Simulation summary

Within r2SCAN, V4Cu3S8 (#8) is found to have a heat of formation of -0.92 eV/atom.